Calculated properties

We ran r2SCAN with a full core hole on an O atom (neighbours Ga at 1.90 Å (which has 5 O), Ga at 1.91 Å (5 O), In at 2.16 Å (6 O), In at 2.26 Å (6 O)) in amorphous InGaZnO4 (defect-free, quenched sample 8, 1 eV broadening, energy scale calibrated to ZnO's measured peak) (remark: not checked against measurements; a learned potential made the glass) and found that its O K-edge absorption cross section at the 1st of 2 peaks is 1.12 Mb and its O K-edge XAS intensity at the top of peak 2 of 2 (as a cross section) is 1.01 Mb.